{"compound": "Cu2RhMg3", "space_group": "No. 123", "method": "PBEsol", "E_f [eV atom⁻¹]": -0.20}
{"compound": "Al3CoTa2", "space_group": "No. 166", "system": "at 7.5 GPa", "method": "BEEF-vdW", "average DOS within approximately ±0.2 eV of the Fermi level [states/eV per atom]": 0.784}
{"compound": "VRuRhPt", "space_group": "Pmmm", "method": "optB88-vdW", "average DOS within approximately ±0.2 eV of the Fermi level [states/eV per atom]": 0.632, "Fermi velocity averaged over the Fermi surface [10⁵ m/s]": 4.556}
{"compound": "HfAgSb", "space_group": "No. 129", "method": "r2SCAN", "E_f [eV atom⁻¹]": -0.22}
{"compound": "CdCu2GeSSe3", "space_group": "No. 8", "system": "at 2 GPa", "method": "r2SCAN", "remark": "without LO-TO splitting", "highest-frequency Γ mode without LO–TO splitting [cm⁻¹]": 353}
{"compound": "2H-silver aluminate", "system": "+0.75% biaxial strain in the (11-20) plane", "method": "r2SCAN", "static dielectric constant κ": 10.1}
{"compound": "Zr3TeSe5", "space_group": "P31m", "method": "r²SCAN+D3(BJ)", "remark": "without LO-TO splitting", "highest-frequency Γ mode without LO–TO splitting [cm⁻¹]": 247}
{"compound": "CuBa", "space_group": "No. 63", "method": "LDA", "calculated bandgap [eV]": 0.00}